Simulation summary

Crystal & Symmetry & Case & Method & Remark & Result & observed \\
\hline
CsCl-type LuPd & Pm-3m, no. 221 & - & r2SCAN & - & theoretical density 11.72 g/cm³; energy of cohesion 5.16 eV/atom; electronic DOS g(EF) 0.518 per eV per atom & - \\
Sr4SnO5 & P21/m & - & r2SCAN & - & volume per atom 17 A^3/atom & - \\
CuPdTe3 & P-3m1 & - & r2SCAN+rVV10 & - & E_form -0.2 eV/atom & - \\
monoclinic YTiO3 & Cc, no. 9 & - & r2SCAN+U & the magnetic order is undecided & largest atomic magnetic moment 0.66 Bohr magnetons; μ0M 0.06 T; lowest energy among non-FM spin configurations, referenced to FM 0.0 meV per magnetic atom & YTiO3 (Pnma): ordered moment = 0.77 μB (powder, for Ti, low temperature, neutron diffraction); YTiO3 (phase not stated): saturation moment per atom = 0.168 μB (single crystal, 4.2 K) \\
ScTa3 & P4/nmm & - & r2SCAN & - & magnetic moment 0.0 μB/atom & - \\
YSbSe4 & P-3m1 & - & r2SCAN+rVV10 & - & theoretical density 5.57 g/cm³; formation energy with respect to competing phases 205 meV atom⁻¹; energy of cohesion 3.84 eV/atom; electronic DOS g(EF) 0.61 per eV per atom & - \\
orthorhombic K3OsTa2O6(BO3)2 & Ima2, no. 46 & - & r2SCAN & - & magnetic moment 0.0 μB/atom & - \\
fcc Cu & - & - & r2SCAN & - & magnetic moment 0.0 μB/atom & - \\
WRuIr2 & Cmcm & - & r2SCAN & - & theoretical density 19.47 g/cm³; formation energy with respect to competing phases -23 meV atom⁻¹; energy of cohesion 7.49 eV/atom; electronic DOS g(EF) 0.39 per eV per atom & - \\
tetragonal V2SF4 & P4/nmm, no. 129 & - & r2SCAN+U & - & volume per atom 15 A^3/atom & - \\
tetragonal LiBe2BO4 & I-42m, no. 121 & - & r2SCAN & - & E_form -2.7 eV/atom & - \\
hexagonal Co6Si2B & P-62m, no. 189 & - & r2SCAN & - & theoretical density 7.73 g/cm³; formation energy with respect to competing phases 45 meV atom⁻¹; energy of cohesion 5.09 eV/atom; electronic DOS g(EF) 0.48 per eV per atom & - \\
Ge3SiTe5 & P3m1 & - & r2SCAN+rVV10 & - & E_form 0.0 eV/atom & - \\
cubic ZnO & I-43m, no. 217 & - & HSE06 & - & theoretical lowest direct bandgap 2.99 eV & ZnO (wurtzite, P63mc): band gap = 3.37 eV (bulk) \\
Zn2AuSbO6 & P42/mmc & - & r2SCAN+rVV10 & - & volume per atom 13 A^3/atom & - \\
tetragonal Y2AgCuO4 & P-4m2, no. 115 & - & r2SCAN & - & volume per atom 13 A^3/atom & - \\
CrNi2Ir & Pmmn & - & r2SCAN & - & E_form 0.0 eV/atom & - \\
rhombohedral YFeO3 & R3c, no. 161 & - & r2SCAN & - & magnetic moment 0.0 μB/atom & - \\
tetragonal MnCo3Al2 & P4/mmm, no. 123 & - & r2SCAN & - & theoretical density 6.87 g/cm³; formation energy with respect to competing phases 28 meV atom⁻¹; energy of cohesion 4.49 eV/atom; electronic DOS g(EF) 0.34 per eV per atom & - \\
triclinic B46C13 & P1, no. 1 & - & HSE06 & - & theoretical lowest direct bandgap 3.71 eV & - \\
NbCrC & P4/nmm & double counting: fixed, bands: pbesol, kelvin: 600 & PBEsol+DMFT at 600 K with a fixed double counting, paramagnetic & - & charge gap of the paramagnetic DMFT solution 0.0 eV; ratio of the DMFT effective mass to the band mass 1.31; DMFT-calculated electronic heat capacity coefficient per f.u. 6.2 mJ/(mol K²); largest dynamically screened local magnetic moment along a single axis in the paramagnetic phase (DMFT) 0.33 Bohr magnetons; maximum instantaneous local moment along a single axis (DMFT) 2.05 Bohr magnetons & - \\
orthorhombic Bi2Se3 & Pnma & - & r2SCAN+D4 & - & E_form -0.4 eV/atom & Bi2Se3 (tetradymite type, R-3m): formation enthalpy = -140 kJ/mol (273 K) \\
hexagonal Ba2MgMn3N4 & P-6m2, no. 187 & - & r2SCAN & - & volume per atom 15 A^3/atom & - \\
tetragonal Mo6AgC & P4mm, no. 99 & - & r2SCAN & - & magnetic moment 0.0 μB/atom & - \\